Simulation summary

At the HSE06 level, Li2HgSiSSe3 (Cm) shows a me* of 0.21 m₀.